DFT results

La3BiO6 (P21/m), reaction: cathode_Li by the RPA on a reaction (on r2SCAN's orbitals, with some energies from r2SCAN) (remark: from its rivals) → RPA average voltage vs. Li down to 1.5 V 1.88 V
Cu2CaO4 (I41/a, tetragonal) by the RPA on a reaction (on r2SCAN's orbitals) → RPA average voltage vs. Li down to 1.5 V 2.48 V
BiNaO2 (C2/c, monoclinic) by the RPA on a reaction (on r2SCAN's orbitals) → RPA average voltage vs. Li down to 1.5 V 1.74 V
BiAl(BO3)2 (R-3), reaction: cathode_Li by the RPA on a reaction (on r2SCAN's orbitals, with some energies from r2SCAN) (remark: from its rivals) → RPA average voltage vs. Li down to 1.5 V 2.62 V
ScBi3O6 (R-3, rhombohedral) by the RPA on a reaction (on r2SCAN's orbitals, with some energies from r2SCAN) (remark: from its rivals) → RPA average voltage vs. Li down to 1.5 V 2.03 V